r2SCAN gives substitutional Sr on the Hf site (Sr_Hf) in monoclinic HfO2 (total magnetization (μB): 0 for q = 0, 1 for q = -1, metastable minimum for q = 0) (remark: one charge is never the lowest (negative U); the carrier changes its orbital on the way; from an extrapolated curve; such barriers missed their lab check, and real ones can be far lower) a classical capture barrier from the configuration-coordinate curves (electron capture at charge 0) of 0.02 eV and a Marcus capture barrier (electron capture at charge 0) of 0.00 eV.
HISS predicts that substitutional Os on the Si site (Os_Si) in β-Si3N4 (μ_tot(q = +2) = 2 μB, μ_tot(q = +1) = 1 μB) (remark: the spin is unsure; such barriers missed their lab check, and real ones can be far lower) has a classical capture barrier from the configuration-coordinate curves (hole capture at charge +1) of 0.02 eV and a Marcus capture barrier (hole capture at charge +1) of 0.02 eV.